Calculations on HCOOH adsorbed on Rh(211) precovered with 5.6 Cl per nm² (1.07 nm² cell) with optB88-vdW//rev-vdW-DF2 (remark: the same calculation in rev-vdW-DF2 missed its lab check on clean surfaces) yield an E_ads (negative if bound) of -0.65 eV and a weakening of adsorption relative to the clean surface (positive if weaker) of 0.38 eV.
With rev-vdW-DF2, we obtain for Ru(CH3)Cp(CO)2 adsorbed on Ru(0001) precovered with 1.9 (Cp) per nm² (supercell area of 1.59 nm²) (remark: this method missed its lab check on clean surfaces) an E_ads (negative if bound) of -2.86 eV.
Calculations on H2O adsorbed on Ir(111) precovered with 2.9 CH2CHCH2 per nm² (1.03 nm² cell) with r²SCAN+rVV10//rev-vdW-DF2 (remark: the same calculation in rev-vdW-DF2 missed its lab check on clean surfaces) yield an E_ads (negative if bound) of -0.47 eV.
With RPBE//rev-vdW-DF2, we obtain for the Si2H6 adsorbate on a CoSi(100) slab with Co/Si termination and 1.9 preadsorbed C5H5 per nm² (supercell area of 1.56 nm²) (remark: the same calculation in rev-vdW-DF2 missed its lab check on clean surfaces; it may split as it lands) an E_ads (negative if bound) of -1.20 eV.
Calculations on Al(CH3)3 adsorbed on Mo(321) precovered with 10.8 F per nm² (1.11 nm² cell) with optB88-vdW//rev-vdW-DF2 (remark: the same calculation in rev-vdW-DF2 missed its lab check on clean surfaces; a pose with a barely broken bond is lower; an adsorbed state may be short-lived; it may split as it lands) yield an E_ads (negative if bound) of -0.76 eV.
Calculations on NMe3 adsorbed on bare monoclinic HfO2(-111) (molecularly adsorbed at 0.76 per nm²) with r²SCAN+rVV10 yield an adsorption energy E_ads (negative = exothermic) of -1.54 eV.
Calculations on clean amorphous Al2O3 with adsorbed PH3 (molecularly adsorbed at 0.90 per nm²) with r²SCAN+rVV10 (remark: not checked against measurements; one small patch, and a learned potential made the glass) yield an adsorption energy E_ads (negative = exothermic) of -0.85 eV.
With rev-vdW-DF2//r²SCAN+rVV10, we obtain for acetylacetone (enol) adsorbed on α-quartz SiO2(10-10) with 7.6 vicinal silanols per nm² (coverage 0.76 per nm², intact) (remark: the same calculation in r2SCAN+rVV10 missed its lab check) an adsorption energy E_ads (negative = exothermic) of -0.71 eV.
Calculations on MoOI3 adsorbed on the (110) facet of Mo5Si3 with Si as the terminating layer with r²SCAN+rVV10//rev-vdW-DF2 (remark: the same calculation in rev-vdW-DF2 missed its lab check) yield an E_ads (negative if bound) of -4.28 eV and an energy of formation from Mo(s), HI(g), H2O(g) and H2(g) of -5.10 eV.
Calculations on [CH3][N]1[SiH]2[N]([CH3])[C]12[CH3] adsorbed on Ni(111) with r²SCAN+rVV10//rev-vdW-DF2 (remark: the same calculation in rev-vdW-DF2 missed its lab check; some starts fell apart, so it may be short-lived) yield an E_ads (negative if bound) of -3.90 eV and a formation energy referenced to gas-phase CH4, NH3, SiH4 and H2 of 2.31 eV.
With RPBE//rev-vdW-DF2, we obtain for the Si2Cl6 adsorbate on a tetragonal MoSi2(112) slab with Si termination and a pre-existing Cl adlayer of 6.5 atoms nm⁻² (supercell area of 1.24 nm²) (remark: the same calculation in rev-vdW-DF2 missed its lab check on clean surfaces; the surface itself rearranges; may include a further rebuilding of the surface) an E_ads (negative if bound) of 0.36 eV and a weakening of adsorption relative to the clean surface (positive if weaker) of -0.01 eV.
With rev-vdW-DF2//r²SCAN+rVV10, we obtain for Hf(NEtMe)4 adsorbed on bare GaN(10-10) (coverage 0.55 per nm², intact) (remark: not checked against measurements; partly dissociated, with a bond stretched by over 18%) an adsorption energy E_ads (negative = exothermic) of -3.91 eV.
Calculations on Co(tmeda)Cl2 adsorbed on Co/Si-terminated CoSi2(110) (tmeda: tetramethylethylenediamine) with r²SCAN+rVV10//rev-vdW-DF2 (remark: the same calculation in rev-vdW-DF2 missed its lab check; some starts fell apart, so it may be short-lived) yield an E_ads (negative if bound) of -1.88 eV and a ΔE_form, energy zero set by solid Co and CH4, NH3, HCl and H2 gases of 3.12 eV.
Calculations on Al(CH3CH(CH2)CH3)2(CH3) adsorbed on Al-terminated D023-ZrAl3(110) with r²SCAN+rVV10//rev-vdW-DF2 (remark: the same calculation in rev-vdW-DF2 missed its lab check; some starts fell apart, so it may be short-lived) yield an E_ads (negative if bound) of -1.62 eV and a formation energy (reference species: Al(s), CH4(g), H2(g)) of 4.96 eV.
Calculations on H2 adsorbed on Si-terminated MnP-type RhSi(011) (axes b < a < c) precovered with 18.9 F per nm² (supercell area of 1.58 nm²) with RPBE//rev-vdW-DF2 (remark: the same calculation in rev-vdW-DF2 missed its lab check on clean surfaces; the surface itself rearranges; the layer rearranges into a lower form than its reference; an adsorbed state may be short-lived; the layer has a lower arrangement that the search missed; may include a further rebuilding of the surface) yield an E_ads (negative if bound) of 0.00 eV and a weakening of adsorption relative to the clean surface (positive if weaker) of -0.01 eV.
With optB88-vdW//rev-vdW-DF2, we obtain for Si3H8/C54-TiSi2(111) (Si termination, CH3CH(CH3)O precoverage 4.4 nm⁻²) (supercell area of 1.36 nm²) (remark: the same calculation in rev-vdW-DF2 missed its lab check on clean surfaces; the surface itself rearranges; the layer rearranges into a lower form than its reference; an adsorbed state may be short-lived; it may split as it lands; the search may have missed a lower arrangement of the layer) an E_ads (negative if bound) of -0.49 eV.